Simulation summary

At the DFT-HSE06 level, a neutral krypton interstitial defect in thallium tin trichloride (P-1) (relative to the pure elements, supercell of 30 atoms) (remark: doubtful: it includes the strain energy of another functional's geometry) shows an E_form of 1.36 eV.